{"formula": "SnTaVS₆", "sg": "P-31c", "xc": "LDA", "remark": "doubtful: it includes the strain energy of another functional's geometry", "E − E(P312 ordering) [meV atom⁻¹]": 1.188}
{"formula": "In₂Al₃AsP₄", "sg": "R3m", "case": "biaxial ε∥ = -0.8%, (0001) plane", "xc": "HSE06", "lattice parameter a [Å]": 3.981, "lattice parameter c [Å]": 49.60, "mass per unit volume [g/cm3]": 3.728, "mean distance to the closest neighbouring atom [Å]": 2.417, "smallest first-neighbour distance of indium [Å]": 2.494, "longest In–X distance (X = first-shell neighbor) [Å]": 2.554}